Calculated properties

BaSr2Hf6N9 [P-31m], anion: N; r²SCAN; energy of hydrolysis to NH3: -3.04 eV per H₂O
Zr2TiN4 [Pnma]; Meep, on r²SCAN with the gap of HSE06; wire-grid extinction ratio at 248 nm: 46.0 dB; wire-grid transmittance at 248 nm: 39 %
NaCl-type ZrAs; r²SCAN; formation energy: -1.27 eV/atom
ZrGeAs [P4/nmm]; r²SCAN; shear modulus: 66 GPa; Young's modulus: 166 GPa
LiSc4B4O2N [P-3m1]; GGA-PBEsol; magnetic moment: 0.00 μB/atom
Ra6BaPt2Te2 [P-3m1], no spin; r²SCAN+rVV10; volume: 49.5 Å³/atom
3C-SiC [F-43m]; r²SCANh; formation energy: -0.32 eV/atom [experimental value: formation enthalpy -62.7 kJ/mol (3C, 298 K)]
YCuAsO [P4/nmm], wavelength: 1064, thickness: 10; r²SCAN; redness a*: -10; yellowness b*: -5; chroma C*: 11; share of sunlight that a flat surface absorbs: 57 %; transmittance of daylight through a film 10 nm thick: 70 %; width of the hyperbolic range of photon energy: 0.66 eV
BaIn2Te4 [Cccm]; r²SCAN+rVV10; magnetic moment: 0.00 μB/atom
TaNiGa [F-43m]; r²SCAN; volume: 15.4 Å³/atom
TiTaVO6 [Pc]; r²SCAN+U; density: 6.45 g/cm³; energy above competing phases: 26 meV/atom
KYTe2 [R-3m]; r²SCAN+rVV10; volume: 35.0 Å³/atom
LiTaO2 [R3m]; r²SCAN; density: 9.53 g/cm³; energy above competing phases: 26 meV/atom; cohesive energy: 6.36 eV/atom
Bi2S3 [P-3m1]; r²SCAN+rVV10; density: 6.44 g/cm³; energy above competing phases: 34 meV/atom; cohesive energy: 3.26 eV/atom [experimental value: Bi2S3 (Pnma): cohesive energy 1393.7 kJ/mol (298 K, standard enthalpy of atomisation); Bi2S3 (bismuthinite, Pnma): density 6.781 g/cm³ (native mineral, specific gravity)]
GdFeO3 [R3c]; r²SCAN+U; density: 7.40 g/cm³; energy above competing phases: 44 meV/atom [experimental value: GdFeO3 (Pnma): density 7.531 g/cm³ (single crystal, X-ray density, X-ray diffraction)]
InAlP2 [Pna2_1]; HSEsol; electronic permittivity: 8.14; lowest optical vibration at Γ: 65 cm⁻¹; highest vibration at Γ, with the longitudinal shift: 476 cm⁻¹